Compound & System & Method & Remark & Result \\
\hline
clean, distorted cubic TaN(100) surface & I atom (bonded to 2 Ta of the surface) of reacted HI (split into I (on Ta) and H (on Ta)), areal coverage of 0.65 per square nanometer & PBEsol ΔSCF on r2SCAN+rVV10 geometries & its lab check passed, but had no case like this; the thin slab distorts; the surface is metastable, as it has a lower form; the slab is probably too thin, so it may be 0.4 eV off; other products may be lower & binding energy of the I 3d5/2 photoemission line (zero at the Fermi level, calibrated using one measured line) 619.81 eV \\
bare monoclinic HfO2(-111) & I atom (bonded to Hf) of intact adsorbed HfI4, coverage 0.76 per nm² & HSE06 ΔSCF on r2SCAN+rVV10 geometries & its lab check passed, but had no case like this & E$_B$(I 3d5/2) (adsorbate-free surface E$_{vac}$ = 0, calibrated to one experimental line) 624.13 eV \\